Calculated properties

crystal  space group  system  theory  result
Cs2SI4  I4/mmm, No. 139  -  hybrid DFT (HSE06)  calculated smallest direct gap 2.690 eV
Fr4Na4Te3Se  I4mm  +1% uniaxial strain along [110]  DFT (r2SCAN)  energy relative to the unstrained cell 0.263 meV/atom; uniaxial stress, positive in tension 0.224 GPa
TiSi3C4  P-4m2, No. 115  -  TASK  hole mass (harmonic mean over directions) 0.555 m_e
CaAuCuGe2  I-4m2, No. 119  -  PET-OMat-S (machine-learned potential)  shear modulus (Hill average) 22.65 GPa; Young's modulus (Hill average) 61.53 GPa; elastic constant C11 112.5 GPa; elastic constant C12 31.74 GPa; elastic constant C13 64.55 GPa; elastic constant C33 116.8 GPa